## H-terminated Si(110) (apart from the reaction site), gain peak (mostly the Si-H stretch of SiH bonded to three Si) in the infrared difference spectrum (after less before, reacting groups only, field normal to the surface, 20 cm-1 line width) of the step SbH3(g) → SbH2* + H* (at two bonded surface atoms (bare Si and bare Si)), 1.3 nm² per periodic cell
r2SCAN+rVV10 results
remark: not checked against measurements; this method's intensities are noisy on Si and Ge, and weak ones by twofold or more; the product may have lower forms
infrared intensity gained (per cell, as that of one line of the same height): 12 km/mol

## Q³ α-cristobalite SiO2(101) surface (4.9 SiOH nm⁻²), gain peak (mostly the antisymmetric deformation of CH3 bonded to C) in the infrared difference spectrum (after less before, reacting groups only, field normal to the surface, 20 cm-1 line width) of the step O-H* + Mo(NtBu)2(NMe2)2 → O-Mo(NtBu)2(NMe2)* + HNMe2, 1.6 nm² per periodic cell
r2SCAN+rVV10 results
remark: not checked against measurements; the product may have lower forms
infrared intensity gained (per cell, as that of one line of the same height): 16 km/mol